DFT results

Cs3K2HgF9 in P-3m1 / DFT-r2SCAN / Hg spin moment magnitude (with SOC): 0.55 Bohr magnetons / net spin moment with SOC: 1.96 μB per formula unit
YBiFe₆B₈O₂₄ in P2, monoclinic / r2SCAN+U / Fe spin moment magnitude (with SOC): 4.03 Bohr magnetons
CrSnO₄B in Pnma, orthorhombic / r2SCAN+U / Cr spin moment magnitude (with SOC): 2.39 Bohr magnetons
MnYbF₅ in C2/c, monoclinic / r2SCAN+U / Yb spin moment magnitude (with SOC): 0.75 Bohr magnetons / Mn spin moment magnitude (with SOC): 4.09 Bohr magnetons / net spin moment with SOC: 4.09 μB per formula unit